pristine rutile TiO2(110), adsorbed product of the step AlMe3 → AlMe2* + Me*, adsorbed at a surface density of 0.87 × 10¹⁴ per cm²
functional: r²SCAN on r²SCAN+rVV10 geometries
remark: the product may have lower forms
shift of the vacuum level by the adsorbate (relative to the adsorbate-free surface): -0.11 eV

HfO2(-111) (monoclinic, fluorinated, F coverage 18.3 nm⁻²), intact adsorbed SiMe3(OMe), adsorbed at a surface density of 0.76 × 10¹⁴ per cm²
functional: r²SCAN on r²SCAN+rVV10 geometries
remark: the surface is metastable, as it has a lower form; a bond of the surface opens
shift of the vacuum level by the adsorbate (relative to the adsorbate-free surface): -1.73 eV

bare, unpassivated (0001) surface of the α polymorph of Al2O3, intact adsorbed HNEtMe, adsorbed at a surface density of 0.73 × 10¹⁴ per cm²
functional: r²SCAN on r²SCAN+rVV10 geometries
shift of the vacuum level by the adsorbate (relative to the adsorbate-free surface): -0.70 eV

fluorinated (111) face of bixbyite-structured In2O3 carrying 3.4 bridging fluorine atoms per square nanometer, reacted SiMe3Cl (split into C3H9FSi (with F from the slab, with no bond to the surface) and Cl (on In)), adsorbed at a surface density of 0.56 × 10¹⁴ per cm²
functional: r²SCAN on r²SCAN+rVV10 geometries
remark: other products may be lower
shift of the vacuum level by the adsorbate (relative to the adsorbate-free surface): -0.51 eV

InP(110) (clean surface), intact adsorbed iPrOH, adsorbed at a surface density of 0.68 × 10¹⁴ per cm²
functional: r²SCAN on r²SCAN+rVV10 geometries
shift of the vacuum level by the adsorbate (relative to the adsorbate-free surface): -0.56 eV

GaN(10-10) (clean surface), reacted SiHMe3 (split into C2H7Si (on N) and CH3 (on Ga)), adsorbed at a surface density of 1.01 × 10¹⁴ per cm²
functional: r²SCAN on r²SCAN+rVV10 geometries
remark: other products may be lower
shift of the vacuum level by the adsorbate (relative to the adsorbate-free surface): -0.57 eV

(101) surface of α-cristobalite SiO2 bearing 2.4 trimethylsiloxy and 2.4 OH groups per square nanometer, reacted NH (turned into CH4N (with CH3 from the slab, on Si)), adsorbed at a surface density of 0.61 × 10¹⁴ per cm²
functional: r²SCAN on r²SCAN+rVV10 geometries
remark: one of several forms of this termination; other products may be lower
shift of the vacuum level by the adsorbate (relative to the adsorbate-free surface): -0.17 eV

4H-SiC slab with a bare (11-20) face, reacted PH3 (split into PH2 (on C) and H (on Si)), adsorbed at a surface density of 0.93 × 10¹⁴ per cm²
functional: r²SCAN on r²SCAN+rVV10 geometries
remark: other products may be lower
shift of the vacuum level by the adsorbate (relative to the adsorbate-free surface): -0.53 eV

buckled-dimer Si0.5Ge0.5(100)p(2×2) surface without adsorbates, reacted trisilylamine (split into SiH3 (on Ge) and H6NSi2 (on Si)), adsorbed at a surface density of 0.82 × 10¹⁴ per cm²
functional: r²SCAN on r²SCAN+rVV10 geometries
remark: one random arrangement of the alloy; other products may be lower
shift of the vacuum level by the adsorbate (relative to the adsorbate-free surface): -0.20 eV